First-principles data

Within r2SCAN+rVV10//rev-vdW-DF2, the loss of one H atom from adsorbed CH3CHCH to the Ni/Si-terminated NiSi(111) surface, leaving CH3CCH* and H* (remark: not checked against measurements) is found to have a reaction energy (each species adsorbed separately) of 0.01 eV.
Within RPBE//rev-vdW-DF2, the reaction CCHCHCHC* → CHCHCHC* + C* on Si-terminated hexagonal MoSi2(10-11) (remark: not checked against measurements) is found to have a reaction energy (each species adsorbed separately) of 0.46 eV.
Within PBE0-D3(BJ) on r2SCAN+rVV10 geometries, the reaction Zn-O + H2O → Zn-OH + H-O of one molecule with one Zn-O bond in amorphous InGaZnO4 (at one 1.98 Å bond picked as typical, with the attacked Zn bonded to 4 O, and the leaving O to 3 Zn and 1 In at angles of 86°, 109° and 114° to the bond) (remark: the same calculation in r2SCAN+rVV10 missed its lab check on reaction energies; a learned potential made the glass; other bonds change too; the search is unsure in glasses with a metal; the molecule falls apart with no barrier; includes a lasting rearrangement of the glass) is found to have a reaction energy (from the free gas and the empty glass, negative if favourable) of 0.92 eV.
the CH2 + O → CH + OH reaction with all species adsorbed on Rh(111) was studied in RPBE//rev-vdW-DF2 (remark: not checked against measurements), where its reaction energy (each species adsorbed separately) equals -0.25 eV.
The reaction O-H* + CoCp2 → O-Co(C5H5)* + CpH (CoCp2 = bis(cyclopentadienyl)cobalt) at a full inhibitor layer of bis(dimethylamino)dimethylsilane (bound by SiMe2(NMe2)2 + H* → SiC4H12N* + C2H7N; 2.1 per nm²) on amorphous SiO2 with 4.1 OH per 100 Å² of surface (1.45 nm² of surface per supercell) was studied in HSE06-D3(BJ)//r2SCAN+rVV10 (remark: not checked against measurements; its electronic state is in doubt; one patch of a glass that a learned potential made; the slab has a lower form), where its reaction energy (from the separated reactants to the separated products) equals 0.84 eV.
The reaction N (adatom) + As (top layer) → N (top layer) + As (adatom) (an adatom's exchange into the top layer) on clean Si(001)-(2×1) capped with a single atomic layer of As (slab model with a 2.36 nm² lateral cell) was studied in r2SCAN+rVV10 (remark: not checked against measurements), where its reaction energy equals -1.09 eV.
the surface reaction WOF4_ads + Si_ads → WOF3_ads + SiF_ads on Si-terminated tetragonal WSi2(112) was studied in optB88-vdW//rev-vdW-DF2 (remark: this method puts whole depositions too far uphill; the surface itself rearranges), where its reaction energy (each species adsorbed separately) equals -1.68 eV.
COH* dissociation to CO* + H* on the (110) face of the γ phase of TiAl, Al-terminated was studied in RPBE//rev-vdW-DF2 (remark: not checked against measurements), where its reaction energy (each species adsorbed separately) equals -0.78 eV.